Computed values

r2SCAN predicts that BST50 in Pmma, No. 51 (periodic 2/2 multilayer) has a density of 5.609 g cm⁻³, an average nearest-neighbor distance of 2.127 Å, an a of 5.593 Å, a unit-cell parameter b of 3.951 Å, a cell length c of 11.16 Å and an avg. distance from Ba to its 12 NNs of 2.815 Å.

r2SCAN gives Hf2Zr2CN3 in Cm, No. 8 (periodic 4/4 multilayer) a density of 10.24 g cm⁻³, an average nearest-neighbor distance of 2.264 Å, an a of 10.75 Å, a unit-cell parameter b of 3.234 Å, a cell length c of 11.24 Å and an angle β between the conventional lattice vectors a and c of 100.0 degrees.